Simulation summary

1. indium(I) sulfide (In₂S) [R3̄m], neutral S vacancy, cell size N_atoms = 24: vdW-DF3-opt1 electronic density of states near the Fermi level (within about 0.4 eV) 0.365 states/eV per atom
2. A15 Mo₃Ge [Pm3̄n], Ti replacing Mo, 1 of 24 replaced: DFT-PBEsol electronic density of states near the Fermi level (within about 0.4 eV) 0.490 states/eV per atom
3. LaRhNiSnSb [P4/nmm], neutral Rh antisite on the Sn site, cell size N_atoms = 30: DFT-PBEsol electronic density of states near the Fermi level (within about 0.4 eV) 0.709 states/eV per atom
4. LaYSbO2 [I4mm], neutral Sb vacancy, 25-atom cell: rev-vdW-DF2 (remark: doubtful: the cell's symmetry or starting geometry may have kept it from a lower structure) electronic density of states near the Fermi level (within about 0.4 eV) 0.210 states/eV per atom
5. ordered Sr₀.₂₅Ca₀.₇₅Zn₂ [Cm], neutral N at an interstitial site, cell size N_atoms = 36: DFT-r2SCAN electronic density of states near the Fermi level (within about 0.4 eV) 0.458 states/eV per atom
6. SrAu₃Zn₂ [P6/mmm]: WC electronic density of states near the Fermi level (within about 0.4 eV) 0.381 states/eV per atom
7. YSi₃ [I4/mmm], W replacing Y (17-fold site), 1 of 8 replaced: r²SCAN+SOC electronic density of states near the Fermi level (within about 0.4 eV) 0.364 states/eV per atom
8. TaIr7 [Fm-3m], neutral H interstitial, 32-atom cell: DFT-r2SCAN electronic density of states near the Fermi level (within about 0.4 eV) 0.679 states/eV per atom
9. TaCo₂Cu [P4/mmm], Zr replacing Ta, 1 of 8 replaced: vdW-DF3-opt1 (remark: doubtful: the average over energy may be far from the value at the Fermi level itself, and can even change the other way) electronic density of states near the Fermi level (within about 0.4 eV) 0.404 states/eV per atom
10. ordered HfS₀.₅Se₁.₂₅Te₀.₂₅ [P3m1]: DFT-r2SCAN electronic density of states near the Fermi level (within about 0.4 eV) 0.136 states/eV per atom
11. Sc5Co2As [Fmmm]: DFT-HSE06 electronic density of states near the Fermi level (within about 0.4 eV) 0.740 states/eV per atom
12. Ti₄N₂PSb [P6̄m2], neutral Ti antisite on the Sb site, cell size N_atoms = 32: TM electronic density of states near the Fermi level (within about 0.4 eV) 0.561 states/eV per atom
13. CaAu7 [Fm-3m]: MS1 electronic density of states near the Fermi level (within about 0.4 eV) 0.334 states/eV per atom
14. Hf₂TaSn₂Se₁₀ [C2/m]: mBEEF electronic density of states near the Fermi level (within about 0.4 eV) 0.173 states/eV per atom
15. Hf₃Zr₃TiN₇ [I4mm]: DFT-r2SCAN electronic density of states near the Fermi level (within about 0.4 eV) 0.336 states/eV per atom
16. Cr₃B₂ [P4/mbm], neutral B vacancy, cell size N_atoms = 30: HISS electronic density of states near the Fermi level (within about 0.4 eV) 0.371 states/eV per atom
17. Ti3Ni4 [R-3], Lu substituting for Ti, 1 in 12: DFT-PBEsol electronic density of states near the Fermi level (within about 0.4 eV) 0.838 states/eV per atom
18. 4H-silver: r²SCAN+rVV10+SOC (remark: doubtful) electronic density of states near the Fermi level (within about 0.4 eV) 0.279 states/eV per atom
19. Nb₆ON₅ [I4/mmm]: SOGGA electronic density of states near the Fermi level (within about 0.4 eV) 0.596 states/eV per atom
20. MgScZnIn [F4̄3m]: DFT-r2SCAN electronic density of states near the Fermi level (within about 0.4 eV) 0.378 states/eV per atom
21. ZrVRh₆ [P4/mmm], neutral Zr vacancy, cell size N_atoms = 32: HISS electronic density of states near the Fermi level (within about 0.4 eV) 0.579 states/eV per atom
22. InSn [Pmmn]: WC electronic density of states near the Fermi level (within about 0.4 eV) 0.476 states/eV per atom
23. Sr₂Pt₄AlSi₃ [P4̄m2], neutral Al antisite on the Sr site, cell size N_atoms = 30: DFT-r2SCAN electronic density of states near the Fermi level (within about 0.4 eV) 0.438 states/eV per atom
24. T′-phase lanthanum cuprate: vdW-DF electronic density of states near the Fermi level (within about 0.4 eV) 0.273 states/eV per atom
25. Sc₅RhAu₄ [P4/mmm], neutral Au vacancy (14-fold site), cell size N_atoms = 40: DFT-r2SCAN electronic density of states near the Fermi level (within about 0.4 eV) 0.680 states/eV per atom
26. Mn₅NiS₈ [I4̄m2], Cu replacing Mn (4-fold site), 1 of 10 replaced: DFT-PBEsol electronic density of states near the Fermi level (within about 0.4 eV) 0.511 states/eV per atom, spin polarisation near the Fermi level -32.77 %, cell spin magnetic moment 15.58 μ_B, maximum local spin moment 3.099 μ_B
27. Nb₂PtSi₂ [P4/mbm]: optB86b-vdW electronic density of states near the Fermi level (within about 0.4 eV) 0.563 states/eV per atom
28. Rh₄Zn₃Sb [I4/mmm]: optB88-vdW electronic density of states near the Fermi level (within about 0.4 eV) 0.283 states/eV per atom
29. LaZnNiGe₂ [I4̄m2]: optB88-vdW electronic density of states near the Fermi level (within about 0.4 eV) 0.320 states/eV per atom
30. Sr₆RhPt [P3̄1c], Al replacing Pt, 1 of 4 replaced: DFT-r2SCAN electronic density of states near the Fermi level (within about 0.4 eV) 0.668 states/eV per atom
31. BaPd3Ga2 [P6/mmm], Zn substituting for Pd, 1 in 18: DFT-r2SCAN electronic density of states near the Fermi level (within about 0.4 eV) 0.373 states/eV per atom
32. Zr₆VTe₂ [P6̄2m], Br replacing Te, doped with 25% bromine: DFT-HSE06 electronic density of states near the Fermi level (within about 0.4 eV) 0.659 states/eV per atom